Compound & Symmetry & Case & Method & Cell volume per atom [Å3/atom] \\
\hline
Co3RuAl2 & Cm & - & PET-OMat-S (machine-learned potential) & 12.2 \\
hexagonal BrGeP & P6_3mc & pressure: 3 GPa & PBEsol+D3(BJ) & 20.1 \\